We ran r2SCAN+rVV10 on rescaled rev-vdW-DF2 geometries on Zr substituting for one Ta atom at a depth of 3.3 Å in Si-terminated TaSi<sub>2</sub>(10-12) (remark: the same calculation in rev-vdW-DF2 missed its lab check on pure metals) and found that its substitution energy (Zr taken from solid Zr, Ta returned to solid Ta) is -0.12 eV and its segregation energy (from the like site 4.2 Å deep, negative if this site is favored) is -0.14 eV.
When AlCl4 adsorbed on the Al/Cu-terminated (101) surface of θ-CuAl2 is calculated with RPBE//rev-vdW-DF2 (remark: the same calculation in rev-vdW-DF2 missed its lab check; some starts fell apart, so it may be short-lived), the formation energy (against Al(s), HCl(g) and H2(g)) is -4.40 eV.